First-principles data

[rev-vdW-DF2] surface reaction TiI4* + Al* → TiI3* + AlI* on the Al-terminated Al3Ti(110) surface: Ti-I distance in the transition state (breaking bond) = 4.49 Å, I-Al distance in the transition state (forming bond) = 3.20 Å, magnitude of the transition state's imaginary frequency (rigid slab) = 34 cm-1, net Bader charge on the adsorbate in the transition state = -1.24 e, zero-point correction to the forward barrier = -0.01 eV
[rev-vdW-DF2] dissociation of TiI4* into TiI3* and I* on the Si-terminated TiSi(210) surface (lattice parameters b < c < a): Ti-I distance in the transition state (breaking bond) = 3.19 Å, magnitude of the transition state's imaginary frequency (rigid slab) = 34 cm-1, net Bader charge on the adsorbate in the transition state = -0.74 e, zero-point correction to the forward barrier = -0.01 eV